- amorphous Al2O3 with 7.2 OH per 100 Å² of surface, reaction O-H* + Mo(PhEt)2 → O-Mo(PhEt)(PhEt·H)* (Mo(PhEt)2 = bis(ethylbenzene)molybdenum) at a full inhibitor layer of butylphosphonic acid (bound by BuPO3H2 + OH* → PC4H10O3* + H2O; 5.4 per nm²), less one molecule per cell,, 1.11 nm² cell: optB88-vdW//r2SCAN+rVV10 (remark: not checked against measurements; from a constrained structure, not a true saddle; one patch of a glass that a learned potential made; the reference layer relaxed to a lower form; the slab has a lower form) transition-state energy relative to the separated reactants 7.55 eV, shift of the transition-state energy by the inhibitor, inhibited less uninhibited surface, each at its best site 7.52 eV
- methylated amorphous SiO2 with 2.8 × 10¹⁴ Si-CH3/cm² and 1.4 × 10¹⁴ OH/cm² (SiOCH model), reaction [C2H3O2]* + Ru(EtCp)(NC4H4) → EtCp* + [C2H3O2]Ru(NC4H4) (Ru(EtCp)(NC4H4) = (ethylcyclopentadienyl)(pyrrolyl)ruthenium) at a full inhibitor layer of acetic acid (bound by AcOH + OH* → C2H3O2* + H2O; 0.7 per nm²), 1.45 nm² cell: r2SCAN+rVV10 (remark: not checked against measurements; a higher saddle may lie on the way; from a constrained structure, not a true saddle; one patch of a glass that a learned potential made; the constraint may raise the top; the slab may have a lower form) transition-state energy relative to the separated reactants 3.14 eV, activation barrier relative to the adsorbed state 3.80 eV
- hydrogenated amorphous silicon nitride (SiN:H) with 20% H (modelled as Si44N62H26), reaction Si-H + HF → Si-F + H2 of one molecule with one Si-H bond, at one 1.48 Å bond picked for a low transition state, with the attacked Si bonded to H at 1.48, N at 1.69, N at 1.72 and N at 1.78 Å, and the leaving H to 1 Si: PBE0-D3(BJ) on r2SCAN+rVV10 geometries (remark: barely checked against measurements; the glass is a bond-switching model; other bonds change too; probably about 0.2 eV too low, to judge by coupled cluster on molecules) saddle-point energy (isolated molecule + pristine glass taken as zero) 0.57 eV, activation barrier ΔE‡ referenced to the molecule's most stable precursor state at the bond 1.37 eV
- amorphous HfO2 with 6.7 OH per 100 Å² of surface, reaction MoO2Cl2 → MoO2Cl* + Cl* at a full inhibitor layer of trimethoxy(propyl)silane (bound by Si(nPr)(OMe)3 + H* → SiC5H13O2* + CH4O; 2.5 per nm²), less one molecule per cell,, 1.19 nm² cell: HSE06-D3(BJ)//r2SCAN+rVV10 (remark: not checked against measurements; from a constrained structure, not a true saddle; one patch of a glass that a learned potential made) transition-state energy relative to the separated reactants -1.43 eV, activation barrier relative to the adsorbed state 0.21 eV, shift of the transition-state energy by the inhibitor, inhibited less uninhibited surface, each at its best site 0.41 eV
- a-WO3 with 4.1 OH/nm² (W native oxide model), reaction O-[C3H9Si]* + HfCl4 → O-HfCl3* + [C3H9Si]Cl at a full inhibitor layer of (dimethylamino)trimethylsilane (bound by SiMe3(NMe2) + H* → SiC3H9* + C2H7N; 2.7 per nm²), less one molecule per cell,, 1.46 nm² cell: HSE06-D3(BJ)//r2SCAN+rVV10 (remark: not checked against measurements; one patch of a glass that a learned potential made) transition-state energy relative to the separated reactants 1.00 eV, activation barrier relative to the adsorbed state 2.29 eV, adsorbed-product state energy with respect to the isolated reactants -0.83 eV, E(separated products) − E(separated reactants) -0.19 eV
- W (110), bare, reaction Hf(OtBu)4 → C16H35HfO4* + H* (by C-H scission; Hf(OtBu)4 = tetrakis(tert-butoxo)hafnium) at a full inhibitor layer of trimethoxy(propyl)silane (bound by Si(nPr)(OMe)3 → SiC5H13O2* + CH2O* + ½ H2; 2.0 per nm²), 1.48 nm² cell: rev-vdW-DF2//r2SCAN+rVV10 (remark: not checked against measurements; an unconfirmed saddle; the inhibitors move aside, over an unknown barrier) transition-state energy relative to the separated reactants 1.22 eV, activation barrier relative to the adsorbed state 2.12 eV, shift of the transition-state energy by the inhibitor, inhibited less uninhibited surface, each at its best site 3.44 eV
- amorphous Si3N4 with 4.3 NH2 and 4.3 NH per nm², reaction N-H* + Ru(EtCp)2 → N-Ru(EtCp)* + EtCpH (Ru(EtCp)2 = bis(ethylcyclopentadienyl)ruthenium) at a full inhibitor layer of acetylacetone (enol) (bound by Hacac + NH2* → C5H7O2* + NH3; 3.4 per nm²), 1.16 nm² cell: r2SCAN+rVV10 (remark: not checked against measurements; from a constrained structure, not a true saddle; its edge-sharing tetrahedra may be unusually reactive; one patch of a glass that a learned potential made; the slab has a lower form) transition-state energy relative to the separated reactants 5.71 eV, activation barrier relative to the adsorbed state 6.48 eV, shift of the transition-state energy by the inhibitor, inhibited less uninhibited surface, each at its best site 4.10 eV
- Mo (110), bare, reaction [CH2O]* + HfCl4 → Cl* + [CH2O]HfCl3* at a full inhibitor layer of trimethoxy(propyl)silane (bound by Si(nPr)(OMe)3 → SiC5H13O2* + CH2O* + ½ H2; 2.0 per nm²), 1.54 nm² cell: r2SCAN+rVV10 (remark: not checked against measurements) transition-state energy relative to the separated reactants 0.30 eV, activation barrier relative to the adsorbed state 0.79 eV, adsorbed-product state energy with respect to the isolated reactants -0.86 eV
- Si36O75H6 model of amorphous SiO2 with a 1:6 OH-to-Si ratio, reaction Si-OH + H2O → Si-OH + H2O of one molecule with one Si-OH bond, mean over 3 typical bonds: PBE0-D3(BJ) on r2SCAN+rVV10 geometries (remark: barely checked against measurements; the glass is a bond-switching model; probably about 0.2 eV too low, to judge by coupled cluster on molecules) saddle-point energy (isolated molecule + pristine glass taken as zero) 0.98 eV
- Ru (0001), bare, reaction [C4H9N]H* + HfCl4 → [C4H9N]HfCl3* + HCl at a full inhibitor layer of butylamine (bound by BuNH2 → C4H10N* + ½ H2; 2.5 per nm²), 1.57 nm² cell: rev-vdW-DF2//r2SCAN+rVV10 (remark: not checked against measurements; from a constrained structure, not a true saddle; the products lie above the transition state) transition-state energy relative to the separated reactants 0.79 eV
- bare Cu(111), reaction Hf(NMe2)4 → Hf(NMe2)3* + NMe2* (Hf(NMe2)4 = tetrakis(dimethylamido)hafnium) at a full inhibitor layer of pyridine (bound by pyridine → C5H4N* + ½ H2; 4.7 per nm²), 1.48 nm² cell: r2SCAN+rVV10 (remark: not checked against measurements; from a constrained structure, not a true saddle; the inhibitors move aside, over an unknown barrier) transition-state energy relative to the separated reactants 3.59 eV, activation barrier relative to the adsorbed state 4.24 eV
- Si42C10O64 model of amorphous silicon oxycarbide containing 9 at.% carbon and no hydrogen, reaction Si-O + HF → Si-F + H-O of one molecule with one Si-O bond, at one 1.68 Å bond picked for a low product, with the attacked Si bonded to 3 O and 1 C, and the leaving O to 2 Si at an angle of 125° to the bond: r2SCAN on r2SCAN+rVV10 geometries (remark: barely checked against measurements; the glass is a bond-switching model; probably about 0.2 eV too low, to judge by coupled cluster on molecules) saddle-point energy (isolated molecule + pristine glass taken as zero) 0.15 eV, activation barrier ΔE‡ referenced to the molecule's most stable precursor state at the bond 0.46 eV
- amorphous MoO3 with 4.1 OH per nm² (a model of molybdenum's native oxide), reaction O-[C6H11]* + HfCl4 → O-HfCl3* + [C6H11]Cl at a full inhibitor layer of 3-hexyne (bound by hexyne + H* → C6H11*; 2.7 per nm²), 1.46 nm² cell: optB88-vdW//r2SCAN+rVV10 (remark: not checked against measurements; from a constrained structure, not a true saddle; its electronic state is in doubt; one patch of a glass that a learned potential made; other bonds change too) transition-state energy relative to the separated reactants -0.18 eV, activation barrier relative to the adsorbed state 0.86 eV
- hydroxylated monoclinic ZrO2(-111), with 4.5 bridging OH per nm², reaction O-H* + MoCl5 → O-MoCl4* + HCl at a full inhibitor layer of (dimethylamino)trimethylsilane (bound by SiMe3(NMe2) + H* → SiC3H9* + C2H7N; 3.0 per nm²), 1.33 nm² cell: r2SCAN+rVV10 (remark: not checked against measurements; from a constrained structure, not a true saddle) transition-state energy relative to the separated reactants 1.91 eV, activation barrier relative to the adsorbed state 2.33 eV, shift of the transition-state energy by the inhibitor, inhibited less uninhibited surface, each at its best site 4.00 eV
- amorphous phase of Si2N2O, reaction Si-N + NH3 → Si-NH2 + H-N of one molecule with one Si-N bond, mean over 3 typical bonds: r2SCAN on r2SCAN+rVV10 geometries (remark: barely checked against measurements; a learned potential made the glass; probably about 0.2 eV too low, to judge by coupled cluster on molecules; at some sites the attacked bond doesn't fully break; at some sites a higher saddle may lie on the way) saddle-point energy (isolated molecule + pristine glass taken as zero) 3.04 eV
- amorphous phase of MgAl2O4, reaction Mg-O + H2O → Mg-OH + H-O of one molecule with one Mg-O bond, at one 2.14 Å bond picked for a low product, with the attacked Mg bonded to 5 O, and the leaving O to 2 Al and 2 Mg at angles of 106°, 116° and 130° to the bond: rev-vdW-DF2 on r2SCAN+rVV10 geometries (remark: barely checked against measurements; a learned potential made the glass; other bonds change too; probably about 0.2 eV too low, to judge by coupled cluster on molecules; the search is unsure in glasses with a metal; includes a lasting rearrangement of the glass) saddle-point energy (isolated molecule + pristine glass taken as zero) 0.05 eV
- Si36N22C28H54 model of a-SiCN:H at 39 at% H, reaction Si-H + H2O → Si-OH + H2 of one molecule with one Si-H bond, at one 1.5 Å bond picked as typical, with the attacked Si bonded to 1 H, 1 N and 2 C, and the leaving H to 1 Si: r2SCAN on r2SCAN+rVV10 geometries (remark: barely checked against measurements; the glass is a bond-switching model; probably about 0.2 eV too low, to judge by coupled cluster on molecules) saddle-point energy (isolated molecule + pristine glass taken as zero) 1.64 eV, activation barrier ΔE‡ referenced to the molecule's most stable precursor state at the bond 1.96 eV
- amorphous Ta2O5 with 4.7 OH per 100 Å² of surface, reaction [C2H3O2]* + Ru(tmm)(CO)3 → [C2H3O2]Ru(tmm)(CO)2* + CO (Ru(tmm)(CO)3 = tricarbonyl(trimethylenemethane)ruthenium) at a full inhibitor layer of acetic acid (bound by AcOH + OH* → C2H3O2* + H2O; 3.9 per nm²), 1.27 nm² cell: ωB97M-V//r2SCAN+rVV10 (remark: not checked against measurements; from a constrained structure, not a true saddle; one patch of a glass that a learned potential made; the slab has a lower form) transition-state energy relative to the separated reactants 1.04 eV, activation barrier relative to the adsorbed state 1.98 eV
- non-crystalline SiOCN with 11 atom % H (represented by Si40O40N18C10H14), reaction Si-N + H2O → Si-OH + H-N of one molecule with one Si-N bond, at one 1.75 Å bond picked for a low product, with the attacked Si bonded to 2 O and 2 N, and the leaving N to 3 Si at angles of 125° and 126° to the bond: r2SCAN+rVV10 (remark: barely checked against measurements; the glass is a bond-switching model; probably about 0.2 eV too low, to judge by coupled cluster on molecules) saddle-point energy (isolated molecule + pristine glass taken as zero) 1.03 eV, activation barrier ΔE‡ referenced to the molecule's most stable precursor state at the bond 1.71 eV
- organosilicate glass (SiCOH) with CH2 as a quarter of its bridges (modelled as Si32C16O48H32), reaction Si-C + NH3 → Si-NH2 + H-C of one molecule with one Si-C bond, at one 1.87 Å bond picked as typical, with the attacked Si bonded to 2 O and 2 C, and the leaving C to 2 H and 2 Si at angles of 108°, 108° and 120° to the bond: rev-vdW-DF2 on r2SCAN+rVV10 geometries (remark: barely checked against measurements; the glass is a bond-switching model; probably about 0.2 eV too low, to judge by coupled cluster on molecules) saddle-point energy (isolated molecule + pristine glass taken as zero) 2.19 eV, activation barrier ΔE‡ referenced to the molecule's most stable precursor state at the bond 2.35 eV